First-principles data

1. Co3Ga2B2 (space group Cmmm): HSE06 E_form 0.02 eV atom⁻¹
2. Nb3TiRh2 (space group P4mm), on the lattice of Hf3TiRh2: PBEsol minimum optical phonon frequency ω_min at the Γ point (imaginary modes negative) 42.24 cm-1